First-principles data

We ran r²SCAN on neutral antisite Fe on the Ni sublattice in MnFe2Ni in I4/mmm, no. 139 (36-atom cell, from the pure elements) (remark: doubtful: it relaxed to a cell whose proportions differ from the given one's by over 8%) and found that its E_form is 0.57 eV.

We ran r²SCAN on a neutral vacancy on the Ni sublattice in Co3NiAl4 in P4/mmm, no. 123 (32-atom cell) (remark: doubtful) and found that its mean outward displacement of first-shell atoms from the defect site is -0.074 angstrom and its largest atomic shift in the host crystal is 0.074 angstrom.

We ran PBEsol on Ti9AlGa5 in Cm, no. 8 and found that its ρ is 5.706 g/cm³, its mean nearest-neighbour (NN) spacing is 2.636 angstrom, its lattice constant a is 7.651 angstrom, its lattice parameter b is 13.26 angstrom, its unit-cell parameter c is 5.282 angstrom and its conventional unit cell angle β is 118.8 °.

We ran LDA on the (11-20) surface of HgGa4Sb4Te in R3m (4.4 Å film) and found that its E_vac − E_VBM is 5.08 eV.